DFT results

Within r²SCAN, SnO2 (tin dioxide) [C2221] is found to have a lowest zone-center optical phonon frequency (negative if imaginary) of -61.67 cm^-1.
Within r²SCAN, Al3Cu2Pt [P4/mmm] is found to have an atomic volume of 13.5 Å³ per atom.
BeCd2S2Se [P3m1] was studied in GGA-PBE, where its theoretical density equals 4.532 g/cc, its ⟨d_NN⟩ equals 2.358 Å, its lattice parameter a equals 3.984 Å, its unit-cell edge length c equals 10.05 Å and its mean Be-site bond distance (CN = 4) equals 2.296 Å.
cubic trivanadium silicide was studied in GGA-PBEsol, where its theoretical density equals 5.924 g/cc, its ⟨d_NN⟩ equals 2.401 Å, its lattice parameter a equals 4.664 Å and its mean V-site bond distance (CN = 14) equals 2.710 Å. Experiment gives it a density of 5.74 g/cm³ (cubic) and a = 4.741 Å (A15, polycrystal, stoichiometric, arc-melted, powder x-ray diffraction).
Within EAM (force field), PtNiPdFe [P4/mmm] (under biaxial strain of -2.4% in the (001) plane) is found to have a total energy per atom referenced to zero strain of 7.925 meV atom⁻¹ and a mean biaxial stress (tension positive) of -4.293 GPa.
AlGa2Sc2N5 [R3m] was studied in MACE-MPA-0 (machine-learned potential), where its arithmetic mean of the Voigt and Reuss shear moduli equals 121.3 GPa, its Hill-averaged Young's modulus equals 305.8 GPa, its elastic modulus C11 equals 412.9 GPa, its elastic modulus C12 equals 134.1 GPa, its elastic modulus C13 equals 91.51 GPa and its elastic modulus C33 equals 452.8 GPa.
Within GGA-PBE, TiSnO4 [P21] is found to have a theoretical density of 2.657 g/cc, a ⟨d_NN⟩ of 1.860 Å, a lattice parameter a of 5.985 Å, a lattice parameter b of 5.820 Å, a unit-cell edge length c of 8.276 Å and an interaxial angle β in the conventional cell of 91.23 degrees.
Within GGA-PBEsol, Zn2MgO3 [P3m1] (under biaxial strain of -0.75% in the (0001) plane) is found to have an atomic volume of 11.8 Å³ per atom.
Within LDA+SOC, SnHfS4 [P-3m1] is found to have a direction-averaged hole mass m_h (harmonic mean) of 0.715 m0.
A 2D sheet of GaBiSe2Te (at the lattice parameters of BiSbSe2Te) was studied in HSE, where its theoretical band gap E_g equals 0.00 eV.
Within GGA-PBEsol, Ba2AlTaO6 (barium aluminum tantalate) [P4/mmm] (remark: doubtful) is found to have an electron band mass of 0.40 m0.
Re2Sn2S7Se [Pm] was studied in r2SCAN+rVV10 (remark: doubtful: it includes the strain energy of another functional's geometry), where its formation energy equals -0.26 eV per atom.
Within PBE+U, MnMgKF6 [Imma] is found to have a formation energy of -3.23 eV per atom.
SrLaGaO4 (strontium lanthanum gallate) [I4mm] (under biaxial strain of +1% in the (110) plane) was studied in GGA-PBEsol, where its lattice parameter a equals 3.845 Å, its unit-cell edge length c equals 12.61 Å, its theoretical density equals 6.417 g/cc, its ⟨d_NN⟩ equals 2.117 Å, its minimum first-shell distance around O equals 1.929 Å and its maximum first-shell bond length around oxygen equals 2.423 Å. In experiments on unstrained SrLaGaO4 (K2NiF4 type, I4/mmm), the density is 6.388 g/cm³.
Within GGA-PBEsol, Zn5NiMn4 [Cmmm] (under biaxial strain of +3% in the (001) plane) is found to have a theoretical band gap E_g of 0.00 eV.
In4Ag3Au [P3m1] (ε_[0001] = +1.6%, uniaxial) was studied in CHGNet 0.3.0 (machine-learned potential), where its atomic volume equals 22.3 Å³ per atom.